Computed values

## Si dangling bond (backed by three O) with added NH2 near the interface of SiO2 on Si0.75Ge0.25(110) strained to Si, depth in a-SiO<sub>2</sub> = 4.3 Å, relative to interface 2
HSE06 results
remark: one site in one model; the site was built around H, so may be tight; a lower structure may be missing; not checked against measurements
E<sub>b</sub> (positive if bound) relative to an isolated NH<sub>2</sub> radical at fixed charge 0: 4.92 eV
NH<sub>2</sub> removal energy to a free NH<sub>2</sub> radical with E<sub>F</sub> at the Si<sub>0.75</sub>Ge<sub>0.25</sub> valence-band maximum: 4.35 eV
passivation energy relative to a free NH<sub>2</sub> radical (positive for binding), mid-gap Fermi level in Si<sub>0.75</sub>Ge<sub>0.25</sub>: 4.80 eV
binding energy (bound if positive) w.r.t. the free NH<sub>2</sub> radical, n-type limit with E<sub>F</sub> at the CBM of Si<sub>0.75</sub>Ge<sub>0.25</sub>: 4.92 eV

## a Ge dangling bond (backed by two Si and one Ge) with added NH2 near the interface of SiO2 on relaxed Si0.5Ge0.5(001), 0.9 Å into the Si0.5Ge0.5 from interface 1
HSE06 results
remark: one site in one model; the site was built around H, so may be tight; a lower structure may be missing; the passivant also bonds to other atoms; its rebonding leaves an atom further out short of a bond; not checked against measurements
E<sub>b</sub> (positive if bound) relative to an isolated NH<sub>2</sub> radical at fixed charge +1: 3.41 eV